First-principles data

Pt2Te (space group P63/mmc), (10-11) surface, 12.6 Å film
functional: DFT (PBEsol)
surface energy: 1.2 J/m2

Co$_2$Pd$_2$Ni (11$\bar{2}$0) surface (space group R3m, no. 160), d$_{slab}$ = 5.2 Å
functional: HSE12s
remark: doubtful: it includes the strain energy of another functional's geometry
surface energy: 1.3 J/m2

Pt$_2$PdB (100) surface (space group Cmcm, no. 63), d$_{slab}$ = 5.1 Å
functional: r2SCAN+SOC
remark: doubtful: it includes the strain energy of another functional's geometry
surface energy: 1.7 J/m2

TiPo (10$\bar{1}$0) surface (space group P6$_3$/mmc, no. 194), d$_{slab}$ = 9.7 Å
functional: DFT-LDA
remark: doubtful: it includes the strain energy of another functional's geometry
surface energy: 0.7 J/m2

In$_2$SnTeO$_8$ (010) surface (space group Cmmm, no. 65), d$_{slab}$ = 3.5 Å
functional: MACE-MPA-0 (machine-learned potential)
surface energy: 0.6 J/m2

Nb$_2$Ru (001) surface (space group I4/mmm, no. 139), d$_{slab}$ = 9.6 Å
functional: r2SCAN meta-GGA
surface energy: 3.3 J/m2

Sc2GaSn3 (space group I41/amd), (101) surface, 8.2 Å film
functional: DFT (PBEsol)
surface energy: 1.2 J/m2

LaCuAlSi$_2$ (100) surface (space group I$\bar{4}$m2, no. 119), d$_{slab}$ = 8.1 Å
functional: r2SCAN+SOC
surface energy: 1.1 J/m2